First-principles data

Calculations on the tin-hydrogen pair (Sn(Si)–H(i)) in alpha-quartz SiO2 (P3_221, trigonal) (charge 0, spin 1/2, about C1 symmetry, nucleus: O with 1 Si at 1.60 Å and 1 Sn at 2.01 Å, 2.01 Å from the atom with the most spin) with r²SCAN on HSE06 geometries yield a quadrupole coupling eQVzz/h of ¹⁷O of -4.04 MHz and a net spin on the atom (in its Voronoi cell) of 0.133 electrons.
With PBEsol on HSE06 geometries, we obtain for a zinc-on-gallium antisite defect (ZnGa) in InGaZnO4 (P2/m, monoclinic) (Ga and Zn ordered in rows, charge 0, spin 1/2, about Cs symmetry) a net spin on all the Ga atoms of -0.01 electrons, a net spin on all the In atoms of 0.00 electrons, a net spin on all the O atoms of 0.90 electrons and a net spin on all the Zn atoms of 0.11 electrons.
With rev-vdW-DF2, we obtain for one molybdenum atom adsorbed on the (110) surface of molybdenum already carrying 6.2 iodine atoms per square nanometer (1.12 nm² cell) a net Bader charge on the adsorbate of 0.32 e, a work function change on adsorption of 0.17 eV and a highest harmonic wavenumber of the adsorbate of 202 cm-1.
With LAK + a wind-force scattering model, we obtain for the jump of one solute Pd atom into a neighboring Ru vacancy in Ru (P6_3/mmc, hexagonal) (2.64 Å jump with fractional vector 0.33, 0.67, 0.5) (remark: the same calculation in r2SCAN missed its lab check; the calculated sign isn't robust; its sign is often wrong in transition metals) an electron-wind coefficient K, the wind's effective charge times the resistivity (negative if pushed along the electron flow) (current along the jump) of 11 μΩ cm.
Calculations on the band of the umbrella of CH3 bonded to Ge (one mode per cell) at the reacting site after the step SiH3CH3(g) → SiH3* + CH3* (at neighbouring atoms of two dimers in one row (bare Ge and bare Ge)) on Si(001)-(2×1) surface terminated with hydrogen except at the reaction site (2.4 nm² cell) with GGA-PBEsol (remark: not checked against measurements; the product may have lower forms) yield an infrared intensity (per cell, field normal to the surface) of 2.1 km/mol.